DFT results

Formula; Symmetry; Case; Functional; Density of states within about 0.2 eV of the Fermi level [states/eV per atom]
Cu2Ge; P4/nmm; (100)-oriented surface, t_film = 9.2 Å; DFT-LDA; 0.479